DFT results

Compound; Symmetry; Case; Theory; Remark; Lattice thermal conductivity at 300 K (1e21 defects/cm³) [W/(m K)]
3C-SiC; F-43m; carbon-site platinum (Pt_C), charge state +1, 1 unpaired electron, free-carrier scattering neglected; PBEsol (partly with r2SCAN force constants) + T-matrix and Boltzmann transport; "the same calculation in r2SCAN missed its lab check on dopants that give free carriers; the defect's scattering is probably a little low; leaves out scattering by the defect's spin or reorientation; rough, as it's largely extrapolated to long waves; from a small supercell, whose images affect the defect strongly; rough, as it relaxed to another structure than r2SCAN's; that move may be an artifact of one k-point; rough, as its distortion may be an artifact of one k-point"; 33.5